La2CoSiGe (space group Cm) by N12 -> electronic density of states near the Fermi level (within about 0.2 eV) 0.852 states/eV per atom